First-principles data

| Formula | Symmetry | Theory | Remark | Alloy formation enthalpy from the P6/mmm parent compounds NbB₂ and VB₂ [meV/atom] |
|---|---|---|---|---|
| Nb₂VB₆ | R-3m, rhombohedral | r2SCAN | doubtful: it includes the strain energy of another functional's geometry | 27.11 |